hybrid DFT (HSE06) predicts that Ga on Si's site next to vanadium (V, which isn't a vacancy) on Si's site in 4H-SiC (P63mc) (4H polytype, charge -1, spin 1/2, on the hexagonal site of Si and the quasi-cubic site of Si, about Cs symmetry, nucleus: C with 3 Si at 1.86 to 1.88 Å and 1 V at 1.98 Å, 1.98 Å from the atom with the most spin) has an isotropic ¹³C hyperfine coupling a of -18.6 MHz, an axial ¹³C hyperfine coupling b (A∥ = a + 2b) of -0.89 MHz, a net spin on the atom (in its Voronoi cell) of -0.013 electrons, a net s spin on the atom (in its PAW sphere) of -0.003 electrons and a net p spin on the atom (in its PAW sphere) of -0.017 electrons.

hybrid DFT (HSE06) predicts that the Al-N pair (AlC–NC) in diamond (C) (charge -1, spin 1/2, about Cs symmetry, nucleus: C with 4 C at 1.52 to 1.56 Å, 4.17 Å from the atom with the most spin, mean of 2 alike) has an isotropic ¹³C hyperfine coupling a of 13.1 MHz, an axial ¹³C hyperfine coupling b (A∥ = a + 2b) of 0.95 MHz, a net spin on the atom (in its Voronoi cell) of 0.009 electrons, a net s spin on the atom (in its PAW sphere) of 0.002 electrons and a net p spin on the atom (in its PAW sphere) of 0.003 electrons.